{"compound": "the aqueous conversion of [Ru(C2H6O2)(H2O)4]³⁺ (octahedral, doublet, ligand bound by 2 alcohol OH, protonated at coordinated alcohol O ×2) to [Ru(C2H6O2)(H2O)5]³⁺ (octahedral, doublet, ligand bound by 1 alcohol OH, protonated at alcohol O and coordinated alcohol O)", "system": "balanced by liquid water; ligand, in any protonation state: ethylene glycol", "method": "PBE0-D3(BJ)/SMD//B3LYP-D4 with no outer waters", "remark": "not checked against measurements", "change in standard Gibbs free energy at 25 °C [kJ/mol]": -2.6}
{"compound": "aqueous conversion of [Ni(C2H3O2)2(H2O)3] (distorted octahedral, triplet, ligand bound by 3 carboxyl O) to [Ni(C2H3O2)2(H2O)4] (octahedral, triplet, ligand bound by 2 carboxyl O)", "system": "balanced by liquid water; ligand, in any protonation state: acetate", "method": "LC-ωPBE-D3(BJ)/SMD//B3LYP-D4 with no outer waters", "remark": "not checked against measurements", "change in standard Gibbs free energy at 25 °C [kJ/mol]": 4.3}
{"compound": "the aqueous conversion of [VO(C6H5O2)(OH)2] (tetrahedral, singlet, ligand bound by 1 phenolic O, protonated at phenolic O) to [VO(C6H5O2)(OH)2(H2O)] (trigonal bipyramidal, singlet, ligand bound by 1 phenolic O, protonated at phenolic O)", "system": "balanced by liquid water; ligand, in any protonation state: catecholate", "method": "ωB97M-V/SMD//B3LYP-D4 with no outer waters", "remark": "not checked against measurements", "change in standard Gibbs free energy at 25 °C [kJ/mol]": 7.6}
{"compound": "aqueous conversion of [Ta(SO4)2(OH)(H2O)3] (dodecahedral, singlet, ligand bound by 4 sulfuryl O) to [Ta(HSO4)(SO4)(OH)2(H2O)2] (pentagonal bipyramidal, singlet, ligand bound by 3 sulfuryl O, protonated at sulfuryl O)", "system": "balanced by liquid water; ligand, in any protonation state: sulfate", "method": "PBE0-D3(BJ)/SMD//B3LYP-D4 with no outer waters", "remark": "not checked against measurements", "change in standard Gibbs free energy at 25 °C [kJ/mol]": 1.8}
{"compound": "aqueous conversion of [MoCl(OH)4(H2O)]⁻ (distorted octahedral, triplet) to [MoOCl(OH)2(H2O)]⁻ (trigonal bipyramidal, singlet)", "system": "reaction balanced with liquid water", "method": "r2SCAN-D4/SMD//B3LYP-D4 with no outer waters", "remark": "not checked against measurements", "change in standard Gibbs free energy at 25 °C [kJ/mol]": 42.4}
{"compound": "aqueous conversion of [Cu(C2H4NO2)2]⁻ (distorted T-shaped, singlet, ligand bound by 2 amine N and 1 carboxyl O) to [Cu(C2H4NO2)2]⁻ (seesaw, singlet, ligand bound by 2 amine N and 2 carboxyl O)", "system": "ligand, in any protonation state: glycinate", "method": "PBE0-D3(BJ)/SMD//B3LYP-D4 with no outer waters", "remark": "not checked against measurements", "change in standard Gibbs free energy at 25 °C [kJ/mol]": -1.4}
{"compound": "aqueous conversion of [V(NH3)(H2O)5]³⁺ (octahedral, triplet) to [V(NH3)(H2O)6]³⁺ (capped octahedral, triplet)", "system": "reaction balanced with liquid water", "method": "ωB97M-V/SMD//B3LYP-D4 with no outer waters", "remark": "not checked against measurements", "change in standard Gibbs free energy at 25 °C [kJ/mol]": 31.5}
{"compound": "the aqueous conversion of [Bi(C2O4)(H2O)6]⁺ (square antiprismatic, singlet, ligand bound by 2 carboxyl O) to [Bi(C2O4)(H2O)5]⁺ (pentagonal bipyramidal, singlet, ligand bound by 2 carboxyl O)", "system": "balanced by liquid water; ligand, in any protonation state: oxalate", "method": "ωB97M-V/SMD//B3LYP-D4 with no outer waters", "remark": "not checked against measurements", "change in standard Gibbs free energy at 25 °C [kJ/mol]": -4.6}
{"compound": "aqueous conversion of [Al(C2H3O3)(H2O)4]²⁺ (octahedral, singlet, ligand bound by 1 alcohol OH and 1 carboxyl O, protonated at coordinated alcohol O) to [Al(C2H3O3)(H2O)5]²⁺ (octahedral, singlet, ligand bound by 1 carboxyl O, protonated at alcohol O)", "system": "balanced by liquid water; ligand, in any protonation state: glycolate", "method": "LC-ωPBE-D3(BJ)/SMD//B3LYP-D4 with no outer waters", "remark": "not checked against measurements", "change in standard Gibbs free energy at 25 °C [kJ/mol]": 30.1}
{"compound": "aqueous conversion of C7H5NO4 (singlet, protonated at carboxyl O ×2) to C7H5NO4 (singlet, protonated at carboxyl O and ring N)", "system": "ligand, in any protonation state: dipicolinate", "method": "r2SCAN-D4/SMD//B3LYP-D4 with no outer waters", "remark": "not checked against measurements", "change in standard Gibbs free energy at 25 °C [kJ/mol]": 8.9}
{"compound": "aqueous conversion of [Pb(C4H4O6)(H2O)] (distorted seesaw, singlet, ligand bound by 1 alcohol OH and 2 carboxyl O, protonated at alcohol O and coordinated alcohol O) to [Pb(C4H4O6)(H2O)3] (square pyramidal, singlet, ligand bound by 2 carboxyl O, protonated at alcohol O ×2)", "system": "balanced by liquid water; ligand, in any protonation state: L-tartrate", "method": "LC-ωPBE-D3(BJ)/SMD//B3LYP-D4 with no outer waters", "remark": "not checked against measurements", "change in standard Gibbs free energy at 25 °C [kJ/mol]": 25.3}
{"compound": "aqueous conversion of [MnF5]²⁻ (square pyramidal, quintet) to [MnF5(H2O)]²⁻ (octahedral, quintet)", "system": "reaction balanced with liquid water", "method": "LC-ωPBE-D3(BJ)/SMD//B3LYP-D4 with no outer waters", "remark": "not checked against measurements", "change in standard Gibbs free energy at 25 °C [kJ/mol]": 12.0}